Simulation summary

According to HSE, Cu2ZnSiTe2Se2 (P1) has an average bond length from Se to its 4 closest atoms of 2.428 Å.

According to HSE, Cu4Zn2Si2TeSe7 (No. 1) has an average bond length from Se to its 4 closest atoms of 2.420 Å.

According to GGA-PBEsol, Li2AlGaTeSe3 (P1) has an average bond length from Se to its 4 closest atoms of 2.486 Å.

According to r²SCAN, Hg2Zn8S2Te5Se3 (No. 5) has an average bond length from Se to its 4 closest atoms of 2.543 Å and an average bond length from Te to its 4 closest atoms of 2.656 Å.